Simulation summary

When ScGaS3 [Pnma] is calculated with r2SCAN, the strongest infrared line is 261 cm-1, the strongest infrared line's intensity is 769 km/mol, the total infrared intensity is 2275 km/mol and the highest polar longitudinal frequency is 415 cm-1.
When tetragonal BaMnSbF [P4/nmm] is calculated with PBEsol+U, the strongest infrared line is 193 cm-1, the strongest infrared line's intensity is 336 km/mol, the total infrared intensity is 1064 km/mol and the highest polar longitudinal frequency is 310 cm-1.
When tetragonal SrTe3O8 [P42/m] is calculated with r2SCAN, the strongest infrared line is 217 cm-1, the strongest infrared line's intensity is 2195 km/mol, the total infrared intensity is 11877 km/mol and the highest polar longitudinal frequency is 731 cm-1.
When alpha-VO(TeO3) is calculated with r²SCAN+U and HSE06, the strongest infrared line is 563 cm-1, the strongest infrared line's intensity is 1246 km/mol, the total infrared intensity is 6876 km/mol and the highest polar longitudinal frequency is 872 cm-1.
When orthorhombic Ti3VO8 [C222] is calculated with r²SCAN+U and HSE06, the strongest infrared line is 263 cm-1, the strongest infrared line's intensity is 3359 km/mol, the total infrared intensity is 21186 km/mol and the highest polar longitudinal frequency is 822 cm-1.
When hexagonal BaFe4O7 [P63/m] is calculated with r²SCAN+U and HSE06, the strongest infrared line is 575 cm-1, the strongest infrared line's intensity is 2485 km/mol, the total infrared intensity is 10376 km/mol and the highest polar longitudinal frequency is 811 cm-1.
When monoclinic Co(O2)F2 [P2/c] is calculated with r²SCAN+U+rVV10 and HSE06, the strongest infrared line is 358 cm-1, the strongest infrared line's intensity is 241 km/mol, the total infrared intensity is 587 km/mol and the highest polar longitudinal frequency is 1586 cm-1.
We ran r2SCAN on SrPdF6 [R-3] and found that its strongest infrared line is 578 cm-1, its strongest infrared line's intensity is 820 km/mol, its total infrared intensity is 1694 km/mol and its highest polar longitudinal frequency is 653 cm-1.
When monoclinic Na2Ni(SO4)2·4H2O [P21/c] is calculated with r²SCAN+U and HSE06, the strongest infrared line is 3523 cm-1, the strongest infrared line's intensity is 2092 km/mol, the total infrared intensity is 19419 km/mol and the highest polar longitudinal frequency is 3552 cm-1.
When příbramite (CuSbSe2) is calculated with r²SCAN+rVV10 and r²SCAN, the strongest infrared line is 141 cm-1, the strongest infrared line's intensity is 390 km/mol, the total infrared intensity is 851 km/mol and the highest polar longitudinal frequency is 225 cm-1.
When orthorhombic LuScO3 [Pnma] is calculated with r2SCAN, the strongest infrared line is 343 cm-1, the strongest infrared line's intensity is 565 km/mol, the total infrared intensity is 5007 km/mol and the highest polar longitudinal frequency is 711 cm-1.
We ran r²SCAN+U and HSE06 on orthorhombic RbFeF3 [Cmmm] and found that its strongest infrared line is 412 cm-1, its strongest infrared line's intensity is 190 km/mol, its total infrared intensity is 1066 km/mol and its highest polar longitudinal frequency is 496 cm-1.
When triclinic AgNb2F12 [P-1] is calculated with r²SCAN+rVV10 and HSE06, the strongest infrared line is 596 cm-1, the strongest infrared line's intensity is 995 km/mol, the total infrared intensity is 5418 km/mol and the highest polar longitudinal frequency is 757 cm-1.
We ran r2SCAN on YZnAsO [P4/nmm] and found that its strongest infrared line is 361 cm-1, its strongest infrared line's intensity is 1500 km/mol, its total infrared intensity is 3230 km/mol and its highest polar longitudinal frequency is 560 cm-1.
We ran r2SCAN on monoclinic Cu2P7 [C2/m] and found that its strongest infrared line is 288 cm-1, its strongest infrared line's intensity is 41.8 km/mol, its total infrared intensity is 266 km/mol and its highest polar longitudinal frequency is 495 cm-1.
We ran r²SCAN+U and HSE06 on HfV2O6 [C2/m] and found that its strongest infrared line is 845 cm-1, its strongest infrared line's intensity is 3760 km/mol, its total infrared intensity is 11496 km/mol and its highest polar longitudinal frequency is 1060 cm-1.
We ran r²SCAN+rVV10 and r²SCAN on trigonal Ba3TeS2 [P-3m1] and found that its strongest infrared line is 149 cm-1, its strongest infrared line's intensity is 1060 km/mol, its total infrared intensity is 1847 km/mol and its highest polar longitudinal frequency is 237 cm-1.
We ran r²SCAN and HSE06 on monoclinic K3LiIrO4 [C2/c] and found that its strongest infrared line is 553 cm-1, its strongest infrared line's intensity is 1808 km/mol, its total infrared intensity is 3914 km/mol and its highest polar longitudinal frequency is 708 cm-1.
We ran r2SCAN on La2Ti4O11 [C2/c] and found that its strongest infrared line is 335 cm-1, its strongest infrared line's intensity is 2168 km/mol, its total infrared intensity is 23279 km/mol and its highest polar longitudinal frequency is 830 cm-1.
When trigonal TlMnAs3S6 [P31c] is calculated with r²SCAN and PBEsol+U, the strongest infrared line is 282 cm-1, the strongest infrared line's intensity is 1100 km/mol, the total infrared intensity is 3040 km/mol and the highest polar longitudinal frequency is 394 cm-1.
When orthorhombic AgInTe2 [Pna21] is calculated with r²SCAN+rVV10 and r²SCAN, the strongest infrared line is 167 cm-1, the strongest infrared line's intensity is 82.6 km/mol, the total infrared intensity is 401 km/mol and the highest polar longitudinal frequency is 182 cm-1.
When orthorhombic AsPO5 [P212121] is calculated with r2SCAN, the strongest infrared line is 963 cm-1, the strongest infrared line's intensity is 1075 km/mol, the total infrared intensity is 6335 km/mol and the highest polar longitudinal frequency is 1181 cm-1.
When monoclinic Zn2ScAsO6 [C2/c] is calculated with r2SCAN, the strongest infrared line is 520 cm-1, the strongest infrared line's intensity is 1400 km/mol, the total infrared intensity is 7511 km/mol and the highest polar longitudinal frequency is 754 cm-1.
When RuSi2 [Cmce] is calculated with r2SCAN, the strongest infrared line is 283 cm-1, the strongest infrared line's intensity is 992 km/mol, the total infrared intensity is 3786 km/mol and the highest polar longitudinal frequency is 474 cm-1.